| formula | symmetry | case | theory | remark | result | experiment |
|---|---|---|---|---|---|---|
| (110)-oriented zinc-blende AlN surface | - | 9.3 Å film | DFT-PBE | - | conduction band minimum below the vacuum level 3.1 eV | AlN (P63mc): electron affinity = 1.9 eV |
| O1 Rb1 Tl1 | P4/nmm | substitutional chlorine on the oxygen site, 1 in 8 | MACE-MPA-0 (machine-learned potential) | - | ΔE_sub -0.2 eV | - |
| Ag1 P2 Se6 V1 | C2 | two-dimensional (2D) nanosheet, 1 layer | HSE03 | doubtful: this k-mesh is coarse for a metal | ionization potential (IP) 6.0 eV | - |
| Cu3 Mg1 S2 Se2 | P3m1 | substitutional bismuth on the magnesium site, 1 in 4 | r²SCAN+SOC | doubtful: it includes the strain energy of another functional's geometry | ΔE_sub 2.9 eV | - |
| Sc2GeHfO7 | Cm | (010) surface, 13.2 Å film | HSEsol | - | calculated lowest direct band-gap energy E_dir 5.546 eV | - |
| C1 Hf1 | P6₃mc | substitutional nitrogen on the carbon site (site 1 of 2), 25% N | DFT-PBEsol | doubtful | calculated largest Eg near the Fermi energy 0.663 eV | - |
| (100)-oriented ordered CoGe₀.₅Si₀.₅ surface | P2₁ | 13.6 Å film | PET-MAD-S 1.6 (machine-learned potential) | - | surface energy per unit area 1.5 J m⁻² | - |
| Bi2 K2 S6 Sn1 | P3̄1m | - | MACE-MPA-0 (machine-learned potential) | - | formation energy from the elements -0.7 eV per atom | - |
| (100)-oriented PbFCl-type BaHCl surface | - | 8.7 Å film | DFT-PBE | doubtful: it includes the strain energy of another functional's geometry | surface energy per unit area 0.4 J m⁻² | - |
| (111)-oriented diamond cubic Si surface | - | 6.3 Å film, hydrogen-capped | DFT (LDA) | doubtful: it includes the strain energy of another functional's geometry | excess energy per unit surface area vs. the bulk and free H₂ molecules 0.100 J m⁻² | - |
| Hf1 Ti2 | P3̄m1 | neutral titanium on the hafnium site, 24-atom cell, Ti-rich | SevenNet-0 (machine-learned potential) | - | E_form 0.1 eV | - |
| (100)-oriented rutile VO₂ surface | - | 4.6 Å film | DFT (LDA) | doubtful: it includes the strain energy of another functional's geometry | surface energy per unit area 1.2 J m⁻² | - |
| Br4 Cl2 Cs1 Rb1 Sn1 | I4̄m2 | - | SevenNet-0 (machine-learned potential) | - | formation energy from the elements -1.4 eV per atom | - |
| Ti2TaVO8 | P1 | - | SevenNet-l3i5 (machine-learned potential) | - | atomic volume 11 Å^3/atom | - |
| (010)-oriented Br3 Cs1 Pb1 surface | Pnma | 4.5 Å film | revPBE | - | conduction band minimum below the vacuum level 2.6 eV | - |
| Li3 Mg2 | P1̄ | - | DFT-PBEsol | - | electronic density of states near the Fermi level (within about 0.4 eV) 0.447 states/eV per atom | - |
| Ge1 N4 O2 Si2 Ti1 | P1 | - | PBEsol+U | - | calculated band-gap energy 2.8 eV | - |
| SnPbSi2Ge4 | I-4 | - | DFT-PBE | doubtful: it includes the strain energy of another functional's geometry | formation energy from the elements 0.1 eV per atom | - |
| (001)-oriented Sn1 Ti3 surface | Cmcm | 7.0 Å film | DFT-PBEsol | - | mean NN distance 2.782 Å; geometric slab thickness excluding atomic radii 5.186 Å; shortest interatomic distance d_min 2.718 Å | - |
| Al4 Cu3 Li1 O8 | C2 | substitutional lead on the aluminum site (site 1 of 3), 1 in 8 | PBE+D3 | - | calculated largest Eg near the Fermi energy 1.772 eV; calculated ε(lowest unoccupied) − ε(highest occupied) 0.000 eV | - |
| (010)-oriented P2 Ru1 W1 surface | Pmn2₁ | 17.4 Å film | DFT-PBEsol | - | vacuum work function 4.9 eV | - |
| (100)-oriented O5 Ta2 surface | Cmmm | 3.9 Å film | DFT-PBEsol | doubtful: it includes the strain energy of another functional's geometry | surface energy per unit area 0.6 J m⁻² | - |
| (001)-oriented rock-salt PbTe surface | Fm3̄m | 16.4 Å film | DFT-PBE | - | mean NN distance 3.154 Å; geometric slab thickness excluding atomic radii 13.10 Å; shortest interatomic distance d_min 3.084 Å | - |
| S6 Se1 Sn2 Ta2 Te1 | P3m1 | - | PET-OMat-S (machine-learned potential) | doubtful: it includes the strain energy of another functional's geometry | formation energy from the elements -0.6 eV per atom | - |
| Ni1 Pt4 Si5 | P3m1 | substitutional gold on the platinum site (site 2 of 4), 1 in 12 | LAK | - | electronic density of states near the Fermi level (within about 0.4 eV) 0.322 states/eV per atom | - |
| 3R-MoSSe | R3m | - | hybrid DFT (HSE06) | - | calculated lowest direct band-gap energy E_dir 2.119 eV | - |
| (110)-oriented ordered Mg₀.₅Cd₀.₅Se surface | I4̄2d | 17.0 Å film | PBE0@PBE | - | conduction band minimum below the vacuum level 3.6 eV | - |
| Na2MgPb | P63/mmc | - | DFT (LDA) | - | calculated ε(lowest unoccupied) − ε(highest occupied) 0.000 eV | - |
| RhCo | R-3m | - | DFT-PBE | - | total magnetic moment per atom 1.3 μB per atom | - |
| Hf2 Si8 Ta1 Zr1 | C222 | - | RPBE | doubtful: it includes the strain energy of another functional's geometry | HfZrSi₄–HfTaSi₄ mixing energy (F222 endmembers as reference) -1.598 meV/atom | - |
| MnNi2In | Fm-3m | neutral Mn vacancy, 32-atom cell, from the pure elements | DFT (r2SCAN) | doubtful: it includes the strain energy of another functional's geometry | E_form 2.0 eV | - |
| Pt2Si3 | P63/mmc | (0001) surface, 18.1 Å film | rev-vdW-DF2 | doubtful: it includes the strain energy of another functional's geometry | surface energy per unit area 1.3 J m⁻² | - |